DFT results

(001)-oriented MgSi16O32 surface in P2/m, No. 10, terminated by 2 O over Si2O, Si2O and 2 O, from the bulk band edges by r²SCAN → E_vac − E_VBM 4.4 eV
(101)-oriented MnRb2Cl4 surface in I4/mmm, No. 139, terminated by a half-occupied layer of Cl over Rb, from the bulk band edges by r²SCAN+U+rVV10 → E_vac − E_VBM 5.9 eV
(101)-oriented CsSbClF3 surface in I-42m, No. 121, terminated by a half-occupied layer of F over a half-occupied layer of F and F, from the bulk band edges by HSE06 → E_vac − E_VBM 7.3 eV
(105)-oriented Ga2InAg3Se6 surface in I-4, No. 82, terminated by Se over Ga, Se and InSe, from the bulk band edges by HSE06 → E_vac − E_VBM 6.0 eV